monoclinic CsCoRhS₃ (P2₁/m) | r2SCAN meta-GGA | n-type DOS effective mass: 4.6 m_0 | electron effective density of states (Nc) at 300 K: 2.5e+20 per cm³ | gap to the next-higher conduction band in the same spin channel: 0.03 eV | hole mass: 5.5 m_0 | density of states effective mass of holes: 8.0 m_0 | NV (300 K): 5.7e+20 per cm³
tetragonal Pd₃AgAu₄ (I4/mmm) | r2SCAN meta-GGA | electronic density of states N(EF) with SO coupling: 0.35 per eV per atom
triclinic C₂₈H₃₀MnN₄O₈ (P1̄) | r²SCAN+rVV10 shifted to the HSE06 gap | absorption threshold for vertical transitions at α = 1 μm⁻¹: 3.58 eV | theoretical absorption edge offset above Eg: 0.81 eV | absorption threshold for vertical transitions at α = 10 μm⁻¹: 5.68 eV | direct absorption coefficient at 589 nm: 0.00 per μm | maximum theoretical PV efficiency for a 0.5-micrometer-thick absorber (direct absorption only): 1.4 %
rhombohedral CsNa₂CeBr₆ (R3) | r²SCAN+U | cell volume per atom: 36.0 Å3/atom
orthorhombic Cs₂CdI₃Br (Immm) | r²SCAN + SOC | valence-band spin splitting Δv: 0.00 meV | linear-in-k valence-band spin-splitting parameter: 0.00 eV Å | magnitude of the conduction-band spin splitting: 0.00 meV | conduction-band spin-splitting coefficient α: 0.00 eV Å
tetragonal LaPt₂GaAl (P4/nmm) | r2SCAN meta-GGA | interband part of Im ε(ω) at a photon energy of 3 eV: 6.6 | interband part of Im ε(ω) at a photon energy of 5 eV: 7.8
triclinic Sr₁₆Mn₈O₂₉ (P1) | r²SCAN+U | n-type DOS effective mass: 4.2 m_0 | electron effective density of states (Nc) at 300 K: 2.1e+20 per cm³ | gap to the next-higher conduction band in the same spin channel: 0.68 eV | energy of the opposite-spin conduction band minimum above the CBM: 0.03 eV | hole mass: 20 m_0 | density of states effective mass of holes: 12 m_0
W6B4C (Pbam) | r2SCAN meta-GGA | ρ × λ (worst axis): 34.4 ×10⁻¹⁶ Ω m²